crystal & symmetry & system & theory & remark & result \\
\hline
amorphous Ga-Zn oxide (Ga:Zn = 5:1) & - & O vacancy (charge +1) & LAK on r2SCAN geometries & not checked against measurements; a learned potential made the glass; such forms are almost never the stable ones; some sites may ionize in a larger cell; some sites aren't minima in HSE06 & square root of the second central moment of the full In, Ga and H EPR hyperfine pattern (mean over 32 sites) 99.1 mT; SD of the complete ESR hyperfine pattern from In, Ga and H (minimum of 32 sites) 40.5 mT; total In, Ga and H hyperfine broadening of the ESR signal (1σ), highest of 32 sites 176.5 mT; site-to-site scatter (1σ, 32 sites) in the standard deviation of the entire EPR pattern arising from In, Ga and H hyperfine interactions 38.0 mT \\
monoclinic hafnium oxide & P2$_{1}$/c, monoclinic & tantalum-calcium pair ($\mathrm{Ta_{Hf}}$–$\mathrm{Ca_{Hf}}$), charge -1, atom: Ta with 7 O at 1.90 to 2.24 Å, part of the defect & HSE06 ΔSCF on r2SCAN geometries & such values missed their lab check, which had only other elements; the frozen core may make Ta's shifts 10 to 20% too large & ΔE$_{B}$(Ta 4f) relative to Ta_Hf (q = +1) -0.61 eV \\
loss of one H atom from adsorbed CHCOH to the Ir(100) surface, leaving CCOH* and H* & - & - & harmonic transition-state theory on optB88-vdW//rev-vdW-DF2 & the same calculation in rev-vdW-DF2 missed its lab check on barriers & log10(k$_{1}$/s⁻¹), forward step, T = 200 °C 2.2; log10(k$_{1}$/s⁻¹), forward step, T = 300 °C 4.2; log10(k$_{1}$/s⁻¹), forward step, T = 400 °C 5.6; log10 k$_{b}$ (s⁻¹ per site, unit coverages) at 300 °C 6.6; log10 of the probability of reaction per surface impingement from the gas at 300 °C 0.0 \\
the third intermediate in the aqueous cleavage of the Si-O bond of Si(NH2)2(OH)-OSiH3 (a cluster model of silicon oxynitride) by F⁻ with NH4⁺ & - & 3 further explicit waters, etchant at 1 mol/L, its parts already together, associative path; at this point: adduct & B3LYP-D4/C-PCM & - & Si(central)–O(leaving) bond length 1.731 Å; internuclear separation R(Si–F) of the new bond 1.761 Å; new bond–leaving group bond angle 178 deg \\
α-cristobalite SiO$_{2}$(101) with 4.9 Q³ silanols/nm² & - & C atom (in C6H18N3O3Zr; bonded to 3 H and N; one of 5 alike) of the adsorbed product of the step O-Zr(NMe2)3* + O3 → O-Zr(NMe2)2(NMeCH2-OOOH)* (earlier: Zr(NMe2)4 binds at O-H and loses NMe2 as HNMe2), coverage 0.61 per nm² & r2SCAN on r2SCAN+rVV10 geometries & the product may have lower forms & ground-state Bader charge of C 0.33 e; Bader charge on C in the core-hole state, including the charge of the hole -0.78 e; Bader electron gain ΔN of the adsorbate in response to core ionization (overestimates the transferred charge) 0.10; full span of initial-state C 1s XPS shifts within the set of like atoms (highest − lowest) 0.14 eV \\
tetragonal AlTiN$_{2}$ & I4$_{1}$/amd, tetragonal & chlorine hopping between interstitial positions, at rest Cl takes a site of N and pushes that atom out, in the fastest direction, within the (001) plane & RPBE + harmonic transition-state theory on rescaled r2SCAN geometries and vibrations & not checked against measurements; the small cell strains the interstitial, raising its energy; the small cell strains the saddle, raising its energy; a lower path may have been missed; most of the impurity would be trapped at vacancies, so a measured diffusivity would be lower & log10 diffusivity (m²/s, T = 100 °C) -51.1; log10 diffusivity (m²/s, T = 400 °C) -31.7; log10 diffusivity (m²/s, T = 800 °C) -22.7; diffusion activation energy Q (from the slope of the Arrhenius plot at 400 °C) 3.22 eV; log₁₀[D₀/(m² s⁻¹)] at 400 °C -7.5 \\
rhombohedral indium gallium zinc oxide & R3m, rhombohedral & hydrogen at an interstitial site, ordered model, charge +1, no free-carrier scattering, 1e20 defects/cm³ & HSE06 (partly with r2SCAN force constants) + T-matrix and Boltzmann transport & the same calculation in r2SCAN missed its lab check on dopants that give free carriers; the defect's scattering is probably a little low; the real, disordered material conducts heat much less well; rough, as an atom is too loosely held to be harmonic & average rate of phonon scattering by defects at 1.5 THz from bond-stiffness changes alone 11 ns⁻¹ \\
SiHCl$_{3}$* → SiCl$_{3}$* + H* on δ-Ni$_{2}$Si(100) (axes b < a < c), Ni termination, 22.9 Ni per nm² precoverage & - & 1.05 nm² cell & optB88-vdW//rev-vdW-DF2 & the same calculation in rev-vdW-DF2 missed its lab check on clean surfaces' barriers; the saddle is mainly another motion than the bond's breaking & energy of the activated complex relative to the reactant in the gas phase -1.00 eV \\